Computed values

diamond(100)-(2×1), with one H on each dimer atom, etch step H2O2(g) → H2O (near the surface, with no covalent bond to it) + O (on a further C and a further H), with the surface's C-H parted (the first reaction of H2O2 near the C-C back bond of (*C)2(*CH)CH), 1.01 nm² cell by RPBE//r2SCAN+rVV10 (remark: not checked against measurements) => adsorption energy before reaction (negative if bound) 0.08 eV, reaction energy (from the separated reactants to the product) -2.49 eV